Calculations on Cd4S2SeTe (space group P3m1) (-3% uniaxial strain along [0001]) with DFT (PBEsol) yield a mean atomic volume of 27 Å³ per atom.

Calculations on WMn4Al (space group No. 216) with vdW-DF-cx (remark: doubtful) yield a max. atomic spin moment m_s of 0.285 μ_B.